Computed values

Q: What does HSEsol give for Ta7Mo [P2/m]?
A: The DOS within ~0.4 eV of EF is 0.914 states/eV per atom.

Task: estimate the MACE-MPA-0 (machine-learned potential) result for SmNa3Br6 [R-3].
Answer: enthalpy of formation -1.85 eV atom⁻¹

Q: What does DFT (r2SCAN) give for Pt substituting for Fe in FeGa5 [I4/mcm] (1 in 8)?
A: The substitutional energy is -1.62 eV.

Q: What does DFT (r2SCAN) give for the neutral V_O defect (site 2 of 4) in NbTa2K3O9 [Cmmm] (periodic cell with 30 atoms) (remark: doubtful: the moment doesn't fit the electron count, so bands are partly filled on this k-mesh)?
A: The total magnetic moment per cell is 1.333 μB and the max. atomic spin moment ms is 0.159 μB.

Task: estimate the DFT (r2SCAN) result for the (110) face of Ca3SrGe2 [Pmc21] (film thickness 12.8 Å).
Answer: conduction band minimum below the vacuum level 2.01 eV

Experiment gives Ga4Ca (I4/mmm) a = 4.365, c = 10.65 Å (BaAl4 type).
Task: estimate the DFT (r2SCAN) result for Ga4Ca [I4/mmm] (remark: doubtful: two programs disagree under PBEsol).
Answer: lattice parameter c 10.65 Å

Q: What does WC give for the (100) face of Sn2Zn2Ca [I4/mmm] (film thickness 9.0 Å)?
A: The electron work function is 3.62 eV.

Q: What does GAM give for a slab cut parallel to the (0001) plane of Co2Fe2Ge (thickness ≈ 12 Å, indices referred to the ordered cell, Ni substituted for the outermost Fe)?
A: The electron work function is 4.19 eV.

Q: What does mTASK give for an isolated sheet of HfAg2Cl6 [P-31m] (number of layers: 3) (remark: doubtful: the cell may not be fully relaxed)?
A: The ionization energy is 7.03 eV.

Q: What does DFT (PBEsol) give for a neutral Al vacancy (4-fold site) in SrAl [Cmcm] (32-atom cell, Al-rich)?
A: The formation energy is 1.20 eV.

Task: estimate the AM05 result for Cr4SbSe8 [R-3m].
Answer: DOS within ~0.4 eV of EF 0.472 states/eV per atom, spin polarization near the Fermi level 87.38 % and max. atomic spin moment ms 3.128 μB

Q: What does r²SCANh give for BaLi2AsP [Fmm2]?
A: The energy relative to the composition-weighted average of Li2BaAs2 and Li2BaP2 in their I4/mmm forms is 8.622 meV per atom.

Q: What does DFT (PBEsol) give for a neutral I interstitial in CsCaI3 [R-3c] (30-atom cell, from the pure elements) (remark: doubtful: the cell, or its vacuum, may be too small for this result)?
A: The formation energy is 0.64 eV.

Task: estimate the DFT-LDA result for the neutral Ti_i defect in Ti4As3 [I-43d] (periodic cell with 28 atoms).
Answer: DOS within ~0.4 eV of EF 0.761 states/eV per atom

Task: estimate the r²SCAN+D3(BJ)-ATM+SOC result for HfSe5 [Cmcm].
Answer: calculated Eg 0.15 eV

Q: What does hybrid DFT (HSE06) give for the (110) face of SnSiGe2 [Imm2] (hydrogen-terminated film, 3.9 Å thick)?
A: The conduction band minimum below the vacuum level is 2.46 eV.

Task: estimate the hybrid DFT (HSE06) result for HfPdGe [P63mc].
Answer: DOS within ~0.4 eV of EF 0.203 states/eV per atom

Task: estimate the DFT (r2SCAN) result for the La_Ba defect in Rh3BaGe2 [P6/mmm] (on 1 of 6 sublattice sites).
Answer: substitutional energy -1.08 eV

Task: estimate the DFT (PBEsol) result for a slab cut parallel to the (100) plane of AgMgSr (~8 Å thick, indexed on the ordered crystal's axes).
Answer: length of lattice vector a 4.726 Å, cell parameter along the b axis 8.869 Å, avg. NN distance rNN 2.908 Å and thickness between the outermost atoms 6.592 Å

Task: estimate the hybrid DFT (HSE06) result for a neutral Ga vacancy (site 2 of 3) in InGa2P3 [P2] (24-atom cell, from the pure elements) (remark: doubtful: it includes the strain energy of another functional's geometry).
Answer: formation energy 5.13 eV

Q: What does PET-OMAD-S+D3(BJ) (machine-learned potential) give for a sheet of InGaSe3 [P21/m] (4 layers)?
A: The energy of cleavage is -0.14 J/m².

Task: estimate the hybrid DFT (HSE06) result for the (100) face of AgBS2 [P21] (film thickness 13.0 Å).
Answer: calculated Eg 2.40 eV

Task: estimate the DFT (r2SCAN) result for Hf4CuZn3 [P4/mmm].
Answer: length of lattice vector a 3.256 Å, lattice parameter c 13.14 Å, ρ 11.61 g/cm³, avg. NN distance rNN 2.822 Å and minimum distance between any two atoms 2.798 Å

Q: What does HSEsol give for P substituting for O (site 1 of 3) in Mg5ZnO6 [R32] (1 in 24)?
A: The calculated energy of the lowest unoccupied state relative to the highest occupied state is 1.462 eV, the total magnetic moment per cell is 1 μB and the max. atomic spin moment ms is 0.433 μB.

Q: What does DFT-LDA give for the (010) face of AuScBaS3 [P21/m] (film thickness 3.9 Å) (remark: doubtful: it includes the strain energy of another functional's geometry)?
A: The surface energy is 0.65 J/m².

Q: What does M11-L give for Cd2SiGeP3As [P1]?
A: The conduction-band effective mass is 0.12 mₑ.

Q: What does DFT (PBEsol) give for Ag4HfMg5 [P4/mmm]?
A: The lowest optical-branch frequency at the BZ center (negative for an imaginary mode) is 49.39 cm^-1.

Q: What does hybrid DFT (HSE06) give for the (110) face of AlCuNb [I4mm] (film thickness 16.2 Å) (remark: doubtful: it includes the strain energy of another functional's geometry)?
A: The surface energy is 1.93 J/m².

Task: estimate the DFT-LDA result for the Se_O defect in Ru2SrO6 [P-31m] (on 1 of 18 sublattice sites) (remark: doubtful: it includes the strain energy of another functional's geometry).
Answer: substitutional energy 2.82 eV

Q: What does DFT (PBEsol) give for InCs2Br5 [I4mm]?
A: The average electronic part of the relative permittivity is 3.114 and the long-wavelength index of refraction (isotropic average) is 1.765.

Q: What does hybrid DFT (HSE06) give for the (110) surface of Zr3Ti2Ag [P4/mmm] (4.3 Å film)?
A: The DOS within ~0.2 eV of EF is 0.783 states/eV per atom.

Task: estimate the DFT (PBEsol) result for the (11-20) face of VMgN2 [R-3m] (film thickness 7.2 Å).
Answer: magnetic moment 0.02 μ_B/atom